DFT results

Formula	Symmetry	Theory	Maximum effective transverse piezoelectric coefficient e$_{31}$,f [C m⁻²]	Maximum thin-film energy harvesting figure of merit [GPa]
Hg$_2$INaO$_2$	P6$_2$22	r²SCAN	0.08	0.06
C$_4$CuK$_3$N$_4$	R3c	r²SCAN	0.28	1.8